Simulation summary

Calculations on CsRbTe [#129] with PET-MAD-S 1.6 (machine-learned potential) yield a heat of formation of -1.25 eV atom⁻¹.

With r2SCAN meta-GGA, we obtain for Ag2HfWO6 [#148] a heat of formation of -2.09 eV atom⁻¹.

Calculations on InTiAl2Sb4 [I-4] with BLYP (remark: doubtful: it includes the strain energy of another functional's geometry) yield a heat of formation of -0.20 eV atom⁻¹.

With r2SCAN-L, we obtain for BaNbNiAs2 [#119] (remark: doubtful: it includes the strain energy of another functional's geometry) a heat of formation of -0.79 eV atom⁻¹.

Calculations on La3FeSn [#99] with N12 yield a heat of formation of -0.44 eV atom⁻¹.

With DFT (PBEsol), we obtain for Cs2SeN2 [#166] a heat of formation of -0.67 eV atom⁻¹.

With r2SCAN+D3(BJ), we obtain for La2TiNbGe2 [#115] a heat of formation of -0.66 eV atom⁻¹.

Calculations on Al2C [#194] with DFT (PBEsol) yield a heat of formation of -0.02 eV atom⁻¹.

With DFT (PBEsol), we obtain for CsRb2Ir3S6 [#8] a heat of formation of -0.74 eV atom⁻¹.

Calculations on Ca3Se2Te [#164] with SOGGA yield a heat of formation of -1.84 eV atom⁻¹.

With PET-OMAD-S (machine-learned potential), we obtain for Pt2Cu3Ag3 [#69] a heat of formation of 0.01 eV atom⁻¹.

Calculations on ZnInGaTe2S2 [P1] with r2SCAN meta-GGA yield a heat of formation of -0.65 eV atom⁻¹.

Calculations on NaLi2Sb [#225] with mBEEF yield a heat of formation of -0.66 eV atom⁻¹.

With r2SCAN meta-GGA, we obtain for Mo2VSi3 [#38] a heat of formation of -0.24 eV atom⁻¹.

Calculations on ordered In0.25Al0.75As0.25Sb0.75 [#160] with HSE06 hybrid DFT (remark: doubtful: it includes the strain energy of another functional's geometry) yield a heat of formation of -0.30 eV atom⁻¹.

Calculations on KY2F7 [#65] with SevenNet-0+D3(BJ) (machine-learned potential) yield a heat of formation of -3.88 eV atom⁻¹.